Simulation summary

With r²SCAN+rVV10, we obtain for Sc3Te4 in Cmmm a magnetization M of 0.00 μB per atom.
Calculations on LiTi2Ta6Nb10C15S6 in P-31m with r2SCAN meta-GGA yield a magnetization M of 0.00 μB per atom.
Calculations on LaC9 in Amm2 with r²SCAN+rVV10 yield a magnetization M of 0.00 μB per atom.
Calculations on YPt3Be2 in P6/mmm with DFT (PBEsol) yield a magnetization M of 0.00 μB per atom.